Simulation summary

Formula	Case	Theory	Remark	Energy required for desorption of the etch product [eV]
sixfold-coordinated site on the α-AlF3 (01-12) surface	reaction Al(CH3COO)2* + F* → Al vacancy + AlF(CH3COO)2(g) at a top Al atom (originally bonded to 6 F), surface area of 1.92 nm² per cell	RPBE//r2SCAN+rVV10	not checked against measurements; a state may be metastable	3.36
GaF3(01-12) + 1 GaF3 unit	reaction GaBr2* + F* → GaFBr2(g) at the added Ga atom (originally bonded to 6 F), surface area of 2.01 nm² per cell	rev-vdW-DF2//r2SCAN+rVV10	not checked against measurements; a state may be metastable	1.94
fluorinated monoclinic HfO2(-111), with 18.3 F per nm²	reaction Hf(Me2amd)3* + F* → Hf vacancy + HfF(Me2amd)3(g) (Me2amd = N,N'-dimethylacetamidinate) at a top Hf atom (originally bonded to 6 F; already out on the surface, 6.3 Å from its lattice site), in a rebuilt form of the surface, 1.31 nm² cell	r2SCAN+rVV10	not checked against measurements; the surface has many rebuilt forms, and lower ones may exist; the surface is metastable, as it has a lower form	4.10
bare alpha-Al2O3(0001)	reaction Al(OiPr)3* + 3 H* (on O) → Al vacancy holding 3 H + Al(OiPr)3(g) at a top Al atom (originally bonded to 3 O), surface area of 1.37 nm² per cell	RPBE//r2SCAN+rVV10	not checked against measurements	4.70
a-ZrF4	reaction Zr(py)* + 4 F* → Zr vacancy + ZrF4(py)(g) (py = pyridine) at a top Zr atom (originally bonded to 6 F), surface area of 1.39 nm² per cell	HSE06-D3(BJ)//r2SCAN+rVV10	not checked against measurements; one site of one small amorphous model	3.19
fluorinated rutile SnO2 (110) facet with 9.3 × 10¹⁴ F atoms/cm²	reaction Sn(tfac)3* + F* → Sn vacancy + SnF(tfac)3(g) (tfac = trifluoroacetylacetonate) at a top Sn atom (originally bonded to 5 O and 1 F), surface area of 1.29 nm² per cell	RPBE//r2SCAN+rVV10	not checked against measurements; a state may be metastable; crowded by its periodic images; sensitive to the slab's thickness	-1.03
amorphous HfOF2	reaction Hf(acac)2* + 2 F* → Hf vacancy + HfF2(acac)2(g) at a top Hf atom (originally bonded to 6 F), 1.39 nm² cell	ωB97M-V//r2SCAN+rVV10	not checked against measurements; a state may be metastable; one site of one small amorphous model	3.55